First-principles data

Within DFT-HSE06, Pt on Hf's site in HfZrO4 (space group P21) (an ordered alloy) (remark: a charge may not be stable) is found to have a FWHM at 300 K of the luminescence from hole capture by a centre of charge -1 of 0.77 eV.